Computed values

According to HSE06-D3(BJ)//r2SCAN+rVV10, the reaction Zr(NMe2)* + F* + HNMe2(g) → Zr(NMe2)2* + HF(g) at a top Zr atom (originally bonded to 6 F; already out on the surface, 6.4 Å from its lattice site) on fluorine-terminated m-ZrO2(-111) with a F surface density of 18.0 nm⁻² (rebuilt surface, 1.33 nm² simulation cell) (remark: not checked against measurements; includes a rearrangement of the surface; the surface has many rebuilt forms, and lower ones may exist; the surface is metastable, as it has a lower form) has a reaction energy of the ligand's uptake of 0.88 eV.
At the HSE06-D3(BJ)//r2SCAN+rVV10 level, the reaction Ga* + PMe3(g) → Ga(PMe3)* at the added Ga atom (originally bonded to 6 F) on GaF3(01-12) plus one GaF3 unit (2.01 nm² surface cell) (remark: not checked against measurements; a state may be metastable) shows a reaction energy of the ligand's uptake of -2.14 eV.
At the ωB97M-V//r2SCAN+rVV10 level, the reaction Al* + F* + C2H6(g) → Al(C2H5)* + HF(g) at a top Al atom (originally bonded to 6 F) on α-AlF3(01-12) at its sixfold site (1.92 nm² cell) (remark: not checked against measurements) shows a reaction energy of the ligand's uptake of 2.09 eV.
According to ωB97M-V//r2SCAN+rVV10, the reaction GaBr* + Cl* + HBr(g) → GaBr2* + HCl(g) at a top Ga atom (originally bonded to 3 N and 2 Cl) on GaN(0001) with three Cl for every four top Ga atoms (1.05 nm² surface cell) (remark: not checked against measurements; the polar slab has an unscreened field) has a reaction energy of the ligand's uptake of -0.04 eV.
According to HSE06-D3(BJ)//r2SCAN+rVV10, the reaction Sc(py)* + pyridine(g) → Sc(py)2* (py = pyridine) at a top Sc atom (originally bonded to 6 F) on ScF3 (100) facet at its site of sixfold coordination (1.62 nm² surface cell) (remark: not checked against measurements; a state may be metastable) has a reaction energy of the ligand's uptake of -1.20 eV.